According to r2SCAN+rVV10, ZrS3 (P21/m, #11) has a ρ_calc of 3.72 g/cc, a signed distance to the hull of all other phases (positive above) of -93 meV atom⁻¹ and an atomization energy per atom of 5.22 eV/atom. As measured, it has a density of 3.66 g/cm³ (monoclinic, 298 K).
At the DFT-r2SCAN level, TlNbO4 (C2/c, #15) shows a ρ_calc of 8.04 g/cc, a signed distance to the hull of all other phases (positive above) of 50 meV atom⁻¹ and an atomization energy per atom of 5.30 eV/atom.
At the vdW-DF-cx level, rucklidgeite (PbBi2Te4) shows a ρ_calc of 7.99 g/cc and a signed distance to the hull of all other phases (positive above) of -4 meV atom⁻¹. Experimentally, it has a density of 7.92 g/cm³ (trigonal).
According to DFT (LDA), NaCoAs (P4/nmm) has a ρ_calc of 5.35 g/cc, a signed distance to the hull of all other phases (positive above) of 22 meV atom⁻¹ and a DOS at the Fermi level of 0.72 per eV per atom.